Ca2FeSbO6 [P21/c] / G0W0@r2SCAN / smallest direct QP gap between same-spin bands from single-shot GW on r2SCAN: 3.47 eV / CBM exchange splitting ΔE_ex (G₀W₀/r²SCAN): 0.00 eV / G₀W₀(r²SCAN) bandgap: 3.47 eV / exchange splitting of the valence band maximum from G₀W₀ on top of r²SCAN: 0.00 eV